Computed values

AgZn2GaO4 (space group I222)
functional: MACE-MPA-0 (machine-learned potential)
V/N: 13.2 A^3/atom

Mn4Ir2Rh4Pt2AlGa3 (space group Fmm2)
functional: GGA-PBEsol
density of states within about 0.4 eV of the Fermi energy: 0.393 states/eV per atom
spin polarization near EF: 36.07 %
largest on-site spin moment: 3.642 μB
mixing energy relative to Mn2IrRh2PtAl2 and Mn2IrRh2PtGa2 in the P-4m2 structure: -0.654 meV/atom

(001) CrNi2 surface (space group I4/mmm, tetragonal), t_film = 5.3 Å
functional: GGA-PBEsol
work function Φ: 4.50 eV

K2LiAs (space group Cmcm, orthorhombic), As_Li^× defect, supercell size: 32 atoms, reference: pure elements
functional: GGA-PBEsol
energy of formation: 0.56 eV

Ti2Pt3Zn (space group C2/m)
functional: PBEsol+DMFT
largest persistent d-electron local moment in the paramagnet: 0.497 μB
highest instantaneous on-site magnetic moment of the d electrons: 1.647 μB
quasi-particle mass in units of the bare band mass: 1.337

Ba3Cu2Fe2O5Se2 (space group I4/mmm, tetragonal), v_Se^× defect, periodic cell with 28 atoms
functional: GGA-PBEsol
remark: not the ground state
average outward relaxation of the first-neighbor shell around the defect: -0.213 Å
maximum host-atom displacement: 0.223 Å

stannite Cu2HgSnSe4, Pb_Cu defect, 1-in-8 replacement
functional: HSE06
calculated gap between the highest occupied and lowest unoccupied levels: 0.000 eV

BaCa2Sn (space group Cmcm, orthorhombic)
functional: r2SCAN+SOC
calculated energy gap: 0.00 eV

TaW4MoN6 (space group P3m1, trigonal), v_W^× defect (site 4 of 4), supercell size: 48 atoms, reference: pure elements
functional: vdW-DF2
remark: doubtful: it includes the strain energy of another functional's geometry
energy of formation: -0.19 eV

Hf5AgSn3 (space group P63/mcm), neutral Sn vacancy, 36-atom cell
functional: r2SCAN-L
density of states within about 0.4 eV of the Fermi energy: 0.669 states/eV per atom

(11-20) SrAg2Te2 surface (space group P-3m1, trigonal), t_film = 11.6 Å
functional: r²SCAN
ionisation energy: 4.53 eV

ordered Hf2Ir2CoNiAl1.5Ga0.5 (space group Fmm2, orthorhombic)
functional: MACE-MPA-0 (machine-learned potential)
shear modulus (VRH average): 35.96 GPa
E_VRH: 101.7 GPa
highest Gamma-point phonon wavenumber of the calculated cell: 294.6 cm^-1
polycrystalline Poisson's ratio ν (Hill average): 0.414
polycrystalline longitudinal sound velocity: 4.357 km/s
aggregate shear-wave velocity VS: 1.669 km/s

V3Ru4Ni (space group I4/mmm), (100) surface, 8.4 Å film
functional: r2SCAN+rVV10
work function Φ: 4.93 eV

NiAs-type aluminum arsenide, O_As defect, 1-in-18 replacement
functional: r²SCAN
remark: doubtful: a label or description may not fit the structure that was computed
doped-site bond distance d_avg, averaged over the 6 nearest neighbours: 2.521 Å

SrLa2Bi9 (space group P4/mmm), neutral La interstitial, 24-atom cell, from the pure elements
functional: MACE-MPA-0 (machine-learned potential)
energy of formation: 1.18 eV

TiTaCr (space group Imma, orthorhombic)
functional: r2SCAN+rVV10
density of states within about 0.4 eV of the Fermi energy: 0.938 states/eV per atom